G0W0@ωB97X-D3(BJ)//ωB97X-D3(BJ) gives gaseous Ru(C2H4)(CO)4 (name: tetracarbonyl(ethylene)ruthenium) (remark: not checked against measurements) an ionisation energy of occupied level 1, counted from the highest, degenerate levels grouped of 8.2 eV, an ionisation energy of occupied level 2, counted from the highest, degenerate levels grouped of 8.6 eV, an ionisation energy of occupied level 3, counted from the highest, degenerate levels grouped of 9.9 eV, an ionisation energy of occupied level 4, counted from the highest, degenerate levels grouped of 10.7 eV, an ionisation energy of occupied level 5, counted from the highest, degenerate levels grouped of 12.9 eV and an ionisation energy of occupied level 6, counted from the highest, degenerate levels grouped of 14.1 eV.

scalar-relativistic PBE0 gives an isolated pair of neutral Hf and Hg atoms (lowest electronic state found, classical scattering by the repulsive part of the potential, by centre-of-mass energy) (remark: not checked against measurements) a momentum-transfer cross section at 100 eV of 5.64 Å², a momentum-transfer cross section at 300 eV of 3.70 Å², a momentum-transfer cross section at 1000 eV of 2.21 Å² and a momentum-transfer cross section at 3000 eV of 1.30 Å².